DFT results

crystal; theory; remark; n(1550 nm)
melt-quenched amorphous Ga₀.₁₁Te₀.₈₉; r²SCAN with HSE06's shift; a learned potential made the glass; 4.746
melt-quenched amorphous Ge₀.₂₇Si₀.₂Te₀.₅₃; r²SCAN with HSE06's shift; a learned potential made the glass; 3.884
melt-quenched amorphous As₀.₂₇Te₀.₃₆Se₀.₃S₀.₀₇; r²SCAN with HSE06's shift; a learned potential made the glass; 3.605
melt-quenched amorphous Si₀.₄₉Se₀.₅₁; r²SCAN with HSE06's shift; a learned potential made the glass; 2.487
amorphous Ge50Ga6Te44; r²SCAN with HSE06's shift; a learned potential made the glass; 4.656
melt-quenched amorphous Ge₀.₂₈Si₀.₁As₀.₁Se₀.₅₂; r²SCAN with HSE06's shift; a learned potential made the glass; 2.845